Compound & System & Functional & Fractional contribution of the defect's fluorine atom to the kinetic energy of the mode & Fractional contribution of the defect's oxygen atom to the kinetic energy of the mode & Mode KE fraction on one Ga (1.87 Å from defect O) & Fraction of the mode's kinetic energy on a Ga atom 2.00 Å from the defect's O atom (larger fraction of 2 such atoms) & Fraction of the mode's kinetic energy on a Ga atom 2.00 Å from the defect's O atom (smaller fraction of 2 such atoms) & Mode KE fraction on one Ga (1.91 Å from defect F) \\
\hline
hexagonal gallium(III) nitride & substitutional oxygen impurity at the nitrogen site adjacent to fluorine in an interstitial position, charge 0, Cs symmetry, local vibrational mode: the 5th highest of 5, shared by the defect's O and F, in a phonon gap & DFT-r2SCAN & 0.37 & 0.35 & 0.06 & 0.04 & 0.04 & 0.03 \\